| compound | space group | method | result |
|---|---|---|---|
| InSn2Bi | Fm-3m | r²SCAN+rVV10 | DOS(E_F) (with SOC) 0.72 per eV per atom |
| Ga2Cu2ZrHf | P-6m2, #187 | DFT (r2SCAN) | DOS(E_F) (with SOC) 0.23 per eV per atom |
| Pt5PdRh4 | P4/mmm, #123 | DFT (r2SCAN) | DOS(E_F) (with SOC) 1.40 per eV per atom |
| Hf4Nb2Al3C3 | C2/c | DFT (r2SCAN) | DOS(E_F) (with SOC) 0.32 per eV per atom; atomization energy per atom with SOC 6.60 eV/atom |
| Am2CeP3 | Immm, #71 | r²SCAN+rVV10 | DOS(E_F) (with SOC) 1.78 per eV per atom |
| AlV2Sb3 | P-4m2, #115 | DFT (r2SCAN) | DOS(E_F) (with SOC) 0.22 per eV per atom |
| Nb4SnC2Sb | P-6m2 | DFT (r2SCAN) | DOS(E_F) (with SOC) 0.52 per eV per atom |
| Pt2Y5Ge5 | C2/m, #12 | DFT (r2SCAN) | DOS(E_F) (with SOC) 0.33 per eV per atom |
| Au5Ag3Sr4 | Pm, #6 | DFT (r2SCAN) | DOS(E_F) (with SOC) 0.31 per eV per atom |
| RuFe3Ta4 | P4/mmm, #123 | DFT (r2SCAN) | DOS(E_F) (with SOC) 0.54 per eV per atom; atomization energy per atom with SOC 6.41 eV/atom |
| WNb | Cmmm, #65 | DFT (r2SCAN) | DOS(E_F) (with SOC) 0.60 per eV per atom; atomization energy per atom with SOC 7.01 eV/atom |
| BiZr4AsP2 | P-6m2, #187 | DFT (r2SCAN) | DOS(E_F) (with SOC) 0.24 per eV per atom |